DFT results

| Formula | Space group | Functional | Shifted charge neutrality level (CNL) relative to the CBM [eV] |
|---|---|---|---|
| Pb2Be2AsP3 | C2 | derived from HSE06 and from an estimate of the branch point (r2SCAN) | -0.481 |